A neutral missing O atom (Va_{O}) (site 5 of 5) in VTaO5 in Pmc21 (28-atom supercell) was studied in PBEsol, where its mean outward shift of the defect site's first shell of neighbours equals 0.445 Å and its largest shift of a host atom equals 0.512 Å.
Within r²SCAN, a neutral Ga vacancy (site 2 of 2) in AlGaN2 in P3m1 (32-atom cell) is found to have a mean outward shift of the defect site's first shell of neighbours of 0.171 Å and a largest shift of a host atom of 0.195 Å.